Calculated properties

r2SCAN+rVV10 gives the (110) surface of Sc3MgN (Pm-3m) a workfunction of 3.62 eV.
DFT-r2SCAN predicts that the (112) surface of La2CoScO6 (P21/c) (no spin) has an ionization potential (IP) of 5.13 eV.
DFT-r2SCAN gives wadsleyite (magnesium orthosilicate) a crystallographic density D$_{x}$ of 3.47 g/cm^3, an energy relative to competing phases of 38 meV per atom and an E$_{coh}$ of 5.82 eV per atom. Experimentally, it has a density of 3.4729 g/cm³ (beta (modified spinel), from unit cell).
r2SCAN+rVV10 gives Zr$_{5}$Te$_{4}$ (zirconium telluride) (I4/m) an E$_{form}$ of -0.98 eV per atom.
DFT-r2SCAN predicts that GdBO$_{3}$ (gadolinium borate) (R$\bar{3}$c) has a crystallographic density D$_{x}$ of 5.78 g/cm^3, an energy relative to competing phases of 43 meV per atom and an E$_{coh}$ of 7.01 eV per atom.
DFT-r2SCAN gives the (210) facet of BeAl$_{2}$O$_{4}$ (beryllium aluminum oxide) (Fd$\bar{3}$m) a specific surface energy of 2.08 J/m².
RPBE predicts that the (111) facet of MnCoB$_{2}$ (manganese cobalt boride) (Amm2) (slab: large) has an E$_{ads}$(O) from RPBE of -0.43 eV.
DFT-r2SCAN gives Pd$_{3}$SnGeSb (Pnma) an E$_{form}$ of -0.40 eV per atom.